First-principles data

formula, symmetry, method, B0 [GPa], lab value
trigonal Ga3InSSe3, No. 156, r2SCAN+rVV10, 31, -
Au3AgSn4, P2/m, PET-OMat-S (machine-learned potential), 69, -
orthorhombic CoFe2Mn, No. 63, PET-OMat-S (machine-learned potential), 132, -
monoclinic Co3GeNi5Si3, No. 6, GFN1-xTB (tight binding), 101, -
tetragonal Al2InN4Sc, No. 123, DFT-PBEsol, 220, -
diamond-cubic Ge, No. 227, DFT-PBEsol, 68, "bulk modulus 74.9 GPa (diamond structure, 295 K)"
monoclinic GeO8Sn3, No. 12, MACE-MPA-0 (machine-learned potential), 182, -
TiPt7Si5Ge3, Pm, PET-OMat-S (machine-learned potential), 147, -